First-principles data

When an O atom (bonded to 3 Ga at 1.88 to 1.96 Å) in a-In-Ga-O (cation ratio In:Ga = 1:2) (defect-free, melt-quenched sample 1) is calculated with LAK on r2SCAN geometries (remark: such values missed their lab check; a learned potential made the glass), the electric quadrupole coupling constant C_Q of the O-17 nucleus is 5.81 MHz.